Calculated properties

α-Pt2Si, +3.6% biaxial (110) strain at constant perpendicular cell length by MACE-MPA-0 (machine-learned potential) (remark: doubtful) → lowest zone-center optical phonon frequency (negative if imaginary) 116.8 cm-1